Calculated properties

According to r2SCAN+rVV10, a shorted capacitor of wurtzite Zn0.67Mg0.33O (0001) between Al-ended IrAl(001) electrodes (8 cation planes thick, ordered alloy with zigzag chains of the rarer cation, CsCl-type IrAl strained to fit the film, single domain, at the interface that the polarization points toward) (remark: not checked against measurements; the electrode is strained by up to 6.2%; an interface reacted; the film reconstructed here) has an areal density of O(film)–Al(electrode) contacts of 7.3 per nm², a shortest distance from a film oxygen atom to an electrode aluminum atom of 1.75 Å, an avg. contact length, film O to electrode Al of 1.81 Å, an areal density of Zn(film)–Al(electrode) contacts of 6.1 per nm², a shortest distance from a film zinc atom to an electrode aluminum atom of 2.54 Å and an avg. contact length, film Zn to electrode Al of 2.70 Å.